{"compound": "amorphous GeS2", "system": "one CH4 molecule, at one cell's bottleneck, centred 2.02 Å from the nearest atom of the undisturbed glass, closest contact H to S 2.69 Å, at the transition state", "method": "r2SCAN+rVV10", "remark": "a learned potential made the glass; the top is approximate, as no saddle converged", "net charge of the molecule from Bader analysis [e]": -0.02, "longest intramolecular bond length [Å]": 1.091, "displacement of the most displaced atom of the amorphous host [Å]": 1.76, "glass deformation energy E_def [eV]": 0.62}
{"compound": "Nb2O5 glass", "system": "one triplet O2 molecule, at one cell's bottleneck, in a ring of 5 Nb and 5 O atoms, centred 2.16 Å from the nearest atom of the undisturbed glass, closest contact O to O 2.47 Å, at the transition state", "method": "r2SCAN+rVV10", "remark": "a learned potential made the glass; the search can miss sites where the gas takes an electron or reacts", "net charge of the molecule from Bader analysis [e]": -0.07, "on-molecule spin as a fraction of the free-molecule spin (S/S_free)": 0.96, "molecular bond length [Å]": 1.225, "displacement of the most displaced atom of the amorphous host [Å]": 0.32, "glass deformation energy E_def [eV]": 0.39}
{"compound": "amorphous TiSi2O6", "system": "one NH3 molecule, at one cell's lowest site, centred 2.42 Å from the nearest atom of the undisturbed glass, closest contact H to O 2.17 Å, at rest", "method": "r2SCAN+rVV10", "remark": "a learned potential made the glass; bonds of the glass change", "net charge of the molecule from Bader analysis [e]": 0.11, "longest intramolecular bond length [Å]": 1.024, "displacement of the most displaced atom of the amorphous host [Å]": 0.77, "glass deformation energy E_def [eV]": 0.63}